At the DFT-r2SCAN level, a neutral vacant Cr site in Cr4TaW (space group F-43m) (calculated in a cell of 24 atoms) shows a DOS within ~0.4 eV of E_F of 0.978 states/eV per atom. According to MACE-MPA-0 (machine-learned potential), a neutral vacant Hf site in B33 HfPt (Hf-rich case, periodic cell with 24 atoms) has an E_f of 3.2 eV. At the optPBE-vdW level, Rb substituting for Cs (5-fold site) in Cs3MnO3 (space group P1) (1/12 substitution) shows a net spin magnetic moment per cell of 0.000 Bohr magnetons and a largest single-site spin moment (m_max) of 3.267 Bohr magnetons. According to DFT-PBEsol, a (010) film of HfAuN (about 10 Å thick (on the ordered crystal's own axes), with Cu for the outermost Au) has an average nearest-neighbour interatomic distance of 2.217 angstrom, an out-of-plane distance between the outermost atoms of 8.039 angstrom and a distance from a substituted site to the nearest host atom in the film of 2.497 angstrom. At the r2SCAN+SOC level, the (110) facet of BaCa2Mg (space group P4/mmm) (thickness t = 8.3 Å) shows a surface energy σ of 0.4 J m-2. At the DFT-PBEsol level, Ni substituting for Al (3-fold site) in Al3Rh (space group P63/mmc) (1/24 substitution) (remark: doubtful) shows a substitution energy of 0.1 eV. According to TASK, the (11-20) surface of YInSn (space group P3m1) (9.1 Å film) has an electron work function of 3.3 eV. According to rev-vdW-DF2, MnNi3 (space group P63/mmc) has a net spin moment of 1.2 μ_B/atom. In the lab, MnNi3 (Cu3Au type (L1_2), Pm-3m) shows a saturation moment per atom of 1.02 μB. According to DFT-HSE06, the (100) facet of CaGa4Ti2 (space group I4/mmm) (thickness t = 6.8 Å) has an electron work function of 4.5 eV. At the DFT (LDA) level, Co2Sc3Si4 (space group C2/m) (remark: doubtful: it includes the strain energy of another functional's geometry) shows an E_f of -0.9 eV atom⁻¹. At the DFT-HSE06 level, CsRb3Pb4Br12 (space group Im-3m) shows a CBM effective mass of 0.22 m₀. According to LDA+U, Ge2Rh2Tb (space group I4/mmm) has a computed VBM–CBM gap of 0.0 eV. According to DFT-r2SCAN, CuGaSi2Sr (space group I-4m2) has a cell volume per atom of 18 Å³ per atom. At the PBEsol+DMFT level, Cr4W (space group I4/m) shows a computed VBM–CBM gap of 0.0 eV. At the BEEF-vdW level, Ag substituting for Rh in AlHfRh4Zn2 (space group P4/mmm) (1/16 substitution) shows a DOS within ~0.4 eV of E_F of 0.234 states/eV per atom. According to DD-RSH-CAM, a neutral Ba vacancy in BaO6Br2 (space group C2/c) (36-atom cell) has a computed largest eigenvalue gap in the neighborhood of the Fermi level of 4.583 eV, a computed E_LUMO − E_HOMO of 2.138 eV, a net spin magnetic moment per cell of 2 Bohr magnetons and a largest single-site spin moment (m_max) of 0.582 Bohr magnetons. According to DFT-PBEsol, Al substituting for Ga (next to 4 Au and 8 Rh) in AuGa2MnRh4 (space group P4/mmm) (1/8 substitution) has a DOS within ~0.4 eV of E_F of 0.707 states/eV per atom, a DOS spin polarization near E_F of 35.17 %, a net spin magnetic moment per cell of 11.2 Bohr magnetons and a largest single-site spin moment (m_max) of 2.907 Bohr magnetons. According to MACE-MPA-0 (machine-learned potential), the (100) surface of InGa4As2Sb3 (space group I-4m2) (8.5 Å film) has a surface energy σ of 0.4 J m-2. According to DFT (LDA), a neutral vacant Ir site in Al3IrNiRh (space group P3m1) (36 atoms per supercell, pure elements as reference) (remark: doubtful: it includes the strain energy of another functional's geometry) has an E_f of 1.7 eV. According to TM, AuCa2ClO2 (space group R-3m) has a cell volume per atom of 19 Å³ per atom. According to DFT-HSE06, a neutral Ar interstitial in TlGaO2 (space group Ima2) (32-atom cell, from the pure elements) (remark: doubtful: it includes the strain energy of another functional's geometry) has an E_f of 4.1 eV. At the r2SCAN+D3(BJ)-ATM+SOC level, Zr substituting for Nb in HfNbTa (space group P3m1) (1/9 substitution) shows a DOS within ~0.4 eV of E_F of 1.196 states/eV per atom. According to TM, the (100) facet of Ag4PdSn (space group C2/m) (thickness t = 8.6 Å) (remark: doubtful) has an electron work function of 4.3 eV. At the HSE03 level, the (110) facet of AlRh2Ta (space group P4/mmm) (thickness t = 8.1 Å) shows a computed VBM–CBM gap of 0.0 eV.